Computed values

HSE06 on r²SCAN+rVV10 geometries predicts that Y/F co-doped ZrO2 (antipolar o-phase, Pbca, 6.25% Y on cation sites, 3.12% F on anion sites) (fully relaxed Zr30Y2O62F2 supercell, one special quasi-random structure) (remark: not checked against measurements) has an energy relative to the polar Pca21 phase of -5.0 meV per formula unit.
HSE06 ΔSCF on r²SCAN+rVV10 geometries predicts that a surface Al atom (bonded to F and 3 N; 1.7 Å below the adsorbate-free surface's top heavy atom; one of 4 alike) beside reacted SiCl4 (split into Cl3Si (on F) and Cl (on Al)) on AlN(0001) with 0.75 F per top-layer Al atom (surface coverage 1.00 nm⁻²) (remark: its lab check passed, but had no case like this; the slab has an unscreened polarization field; the slab's own field lowers the top's lines by roughly 0.55 eV against the substrate's; other products may be lower) has a core-level Al 2p3/2 binding-energy shift (relative to the substrate's own line) of -0.33 eV.
r²SCAN on HSE06 geometries predicts that a vacancy of Ga in beta-Ga2O3 in C2/m (charge +2, spin 3/2, on the Ga site with 4 O at a mean 1.84 Å, about C1 symmetry, nucleus: O with 1 O at 1.31 Å, 6.47 Å from the atom with the most spin) (remark: a lower, rearranged state exists; the state is in doubt; the ground state is unsure) has a quadrupole coupling eQVzz/h of ¹⁷O of 15.9 MHz and a net spin on the atom (in its Voronoi cell) of 0.611 electrons.
HSE06 on r²SCAN geometries predicts that the coherent twin boundary with (111) as the twin plane in CSi in F-43m (twinned by rotation, not reflection, both in-plane axes shortened by 2%, boundary recurring every 36 Å) (remark: not checked against measurements) has a calculated band gap without the fault of 2.103 eV.